With r2SCAN, we obtain for PdAu2Ag5 [Pbam, no. 55] a heat of formation of -0.1 eV/atom.

With MACE-MPA-0 (machine-learned potential), we obtain for YCo2BGe [I4mm] a heat of formation of -0.5 eV/atom.

With PBEsol, we obtain for V2PtNi8 [C2/m, no. 12] a heat of formation of -0.2 eV/atom.

With LDA, we obtain for Cu5In [P-62m] (remark: doubtful: it includes the strain energy of another functional's geometry) a heat of formation of 0.1 eV/atom.

Calculations on Y2ScAlN4 [C2/m, no. 12] with r2SCAN (remark: doubtful: it includes the strain energy of another functional's geometry) yield a heat of formation of -1.7 eV/atom.

With r2SCAN, we obtain for Ca4MgTe3S2 [Imm2, no. 44] a heat of formation of -1.9 eV/atom.

With r2SCAN, we obtain for Cu12AlGe3 [Im-3m, no. 229] a heat of formation of 0.0 eV/atom.

With OFR2, we obtain for Al2B3As3Sb2 [Imm2, no. 44] (remark: doubtful: it includes the strain energy of another functional's geometry) a heat of formation of 0.1 eV/atom.